DFT results

Compound; Symmetry; Theory; Result
Au₃Zn₈; C2/m; r²SCAN; "optical reflectivity R at 450 nm 73 %; optical reflectivity R at 550 nm 78 %; optical reflectivity R at 633 nm 79 %; optical reflectivity R at 650 nm 79 %"
Li2SrCl4; I-42d; r²SCAN; "per-atom electron population of the occupied Cl(3p) states 5.8; band center ε_3p − E_VBM of occupied Cl states -1.14 eV"
NiPt₈Cu₂; C2/m; r²SCAN; D_calc 18.4 g/cc
K₂Cd₂SeS₂; C2/m; r2SCAN+rVV10; energy offset between the first and second valence bands 0.75 eV
LaAg3; Cmcm; r²SCAN; "closest Ag–Ag contact distance 2.83 Å; NN La–Ag separation 3.10 Å"
Sr3PbS4; Pmmm; HSE; calculated bandgap 2.8 eV
La₂MnCuAs₂O₂; P4̄m2; r²SCAN; "Mn magnetic moment 3.81 μ_B; As magnetic moment -0.08 μ_B"
Ag₃Bi₃TiS₈; R3̄m; r2SCAN shifted to the HSE06 gap; "real part of the refractive index at 589 nm with the electric field perpendicular to c 3.57; c-axis refractive index at 589 nm 3.88"
Y₃V₂N₆; I4/mmm; r²SCAN; "partial DOS of Y 4d states at E_F per eV and Y atom 0.15; partial DOS of V 3d states at E_F per eV and V atom 0.70; partial DOS of N 2p states at E_F per eV and N atom 0.062"
Na₆HgCl₈; Fm3̄m; r²SCAN; "per-atom electron population of the occupied Hg(5d) states 10; band center ε_5d − E_VBM of occupied Hg states -4.99 eV; per-atom electron population of the occupied Cl(3p) states 5.7; band center ε_3p − E_VBM of occupied Cl states -1.43 eV"
Ca₄AsP₂; I4̄2d; r²SCAN; "partial DOS of Ca 3d states at E_F per eV and Ca atom 0.28; partial DOS of As 4s states at E_F per eV and As atom 0.006; partial DOS of As 4p states at E_F per eV and As atom 1.55; partial DOS of P 3p states at E_F per eV and P atom 1.28"
GdYAgIn; F4̄3m; r²SCAN; "partial DOS of Gd 5d states at E_F per eV and Gd atom 0.73; partial DOS of Gd 4f states at E_F per eV and Gd atom 0.016; partial DOS of Y 4d states at E_F per eV and Y atom 0.73; partial DOS of Ag 4d states at E_F per eV and Ag atom 0.067; partial DOS of In 5s states at E_F per eV and In atom 0.009; partial DOS of In 5p states at E_F per eV and In atom 0.31"